DFT results

LuP3O9 [Cc] | r²SCAN | gap slope with pressure: 49.2 meV/GPa | calculated gap slope with log volume: -1.84 eV | calculated least direct gap slope with log volume: -1.89 eV | hydrostatic bulk modulus: 37.4 GPa
ScHf3Pt2 [Pmc21] | r²SCAN | resistivity times mean free path along worst axis: 39.9 ×10⁻¹⁶ Ω m²
YIr2Al4 [Pnma, no. 62] | r²SCAN | unscreened plasma energy of free electrons: 3.47 eV | least unscreened plasma energy over polarisations: 2.49 eV | lowest plasmon: 17.95 eV | plasmonic quality −ε1/ε2 at 633 nm: 0.37 | sunlight absorbed by an opaque piece: 38 % | daylight through a 10 nm film: 29 %
Ag5GaAl2 [Pbam, no. 55] | r²SCAN | volume: 17 Å³/atom
Sr6Ag5Au [Cmmm, no. 65] | r²SCAN | nearest neighbours (Sr–Ag): 3.32 Å | nearest neighbours (Sr–Au): 3.32 Å
Zr2V2Ru [I4/mmm], 99Ru Mössbauer spectrum | r²SCAN | isomer shift against Ru metal (Ru): -0.02 mm/s | quadrupole coupling (Ru): -0.24 mm/s | field gradient Vzz (Ru): -3.07 ×10²¹ V/m² | field gradient's asymmetry (Ru): 0.08
Nb2Au3 [I4/mmm] | r²SCAN | nearest neighbours (Nb–Au): 2.87 Å | nearest neighbours (Au–Au): 2.91 Å
Ca2IrZn6 [P-3m1, no. 164] | r²SCAN | interband ε2 (0.5 eV): 96 | interband ε2 (0.75 eV): 67 | interband ε2 (1 eV): 43 | interband ε2 (1.25 eV): 33 | interband ε2 (1.5 eV): 28 | interband ε2 (2 eV): 18
Cs3Tl2NpCl9 [P-3m1] | r2SCAN+rVV10 shifted to the HSE06 gap | refractive index at 589 nm (across c): 1.83 | refractive index at 589 nm (along c): 1.97
CaNiAl3 [P21/m] | r²SCAN | width of hyperbolic range: 0.00 eV | mean interband ε2 from 800 to 2500 nm: 37
AgIn5Se8 [C2, no. 5] | r2SCAN+rVV10 shifted to the HSE06 gap | refractive index at 589 nm (at 17° from c): 2.91 | refractive index at 589 nm (at 17° from a): 2.92 | refractive index at 589 nm (along b): 2.94
Fr2VBr6 [I4/mmm, no. 139] | r2SCAN+U+rVV10 | energy above hull: 5 meV/atom | density: 5.28 g/cm³ | formation energy with spin-orbit coupling: -1.420 eV/atom
YbCo5P3 [Pnma, no. 62] | r²SCAN | site moments (Yb): 0.30 μB
La8Ni2Rh [C2/m, no. 12] | r²SCAN | states at the Fermi level: 0.90 per eV per atom
Y2O2Te [I4/mmm] | r²SCAN | gap slope with pressure: 11.8 meV/GPa | calculated gap slope with log volume: -0.99 eV | calculated least direct gap slope with log volume: -2.05 eV | hydrostatic bulk modulus: 84.3 GPa
Sc3RhIr2 [P-3m1] | r²SCAN | shear modulus: 70.9 GPa | Young's modulus: 187 GPa | Poisson ratio: 0.32 | density: 10.4 g/cm³ | hydrostatic bulk modulus: 170 GPa | universal anisotropy index: 0.07